{"formula": "LaAlGeO5", "sg": "C2/c", "xc": "OFR2", "electron band mass [m₀]": 0.41}
{"formula": "Sr2Bi2O2Te3", "sg": "No. 12", "xc": "r2SCAN meta-GGA", "remark": "doubtful", "electron band mass [m₀]": 0.34}